Computed values

HSEsol predicts that CaCu16Be7SnSi7Te32 (P-42m) has an atomic volume of 25 Å3/atom.

r2SCAN predicts that KCaV3O9 (P-6c2) has an atomic volume of 17 Å3/atom.

r2SCAN gives Ca3In2N3 (I4/mmm) an atomic volume of 18 Å3/atom.

r²SCAN+rVV10 gives PbSn2Te4 (R-3m) an atomic volume of 32 Å3/atom.

r²SCAN+rVV10 gives AlPH4Cl4 (Pnma) an atomic volume of 19 Å3/atom.

r2SCAN predicts that Li2PbGeS3 (R3m) has an atomic volume of 20 Å3/atom.

r2SCAN gives W3Ge (Cmcm) an atomic volume of 17 Å3/atom.

r2SCAN gives ordered Mg0.5Cd0.5Te (Cmmm) an atomic volume of 36 Å3/atom.

r2SCAN gives RbHf4Ta2N9 (Cmcm) an atomic volume of 16 Å3/atom.

r²SCAN+rVV10 predicts that Cd2Zn5Cl12 (Cm) has an atomic volume of 25 Å3/atom.

r2SCAN gives Ti2CuAg (P4/nmm) an atomic volume of 16 Å3/atom.

r²SCAN+rVV10 predicts that HgZn6O7 (P63) has an atomic volume of 12 Å3/atom.

r²SCAN+D4 predicts that ZrBi3 (P21/m) has an atomic volume of 29 Å3/atom.

r2SCAN gives Hf3CuBe5 (Cmc21) an atomic volume of 13 Å3/atom.

HSEsol gives CsKLi4Se2S (P4/nmm) an atomic volume of 22 Å3/atom.

r²SCANh gives Mg3WO6 (R-3) an atomic volume of 11 Å3/atom.

r²SCAN+rVV10 gives TlNbO3 (Fd-3m) an atomic volume of 15 Å3/atom.

r2SCAN predicts that Li4CaGd2Al2N6 (C2/m) has an atomic volume of 12 Å3/atom.

r²SCAN+U predicts that La16Ni7CoO32 (P2/m) has an atomic volume of 14 Å3/atom.

r²SCAN+U gives Ni8CrGe7Te8O48 (P312) an atomic volume of 11 Å3/atom.

r2SCAN gives ordered TiGe1.5Si0.5 (C2221) an atomic volume of 15 Å3/atom.

r²SCANh gives CuZn10GaS12 (P31m) an atomic volume of 20 Å3/atom.

r²SCAN+rVV10 predicts that Li7BiS2 (I41md) has an atomic volume of 17 Å3/atom.

r²SCAN+rVV10 gives Be5Se7 (Cm) (no spin) an atomic volume of 19 Å3/atom.